lithium hexafluorogallate (R3, no. 146) / DFT-PBEsol (remark: without LO-TO splitting) / highest optical phonon frequency at Γ 521 cm^-1
Bi2O3 (C2/m) / DFT-r2SCAN (remark: without LO-TO splitting) / highest optical phonon frequency at Γ 488 cm^-1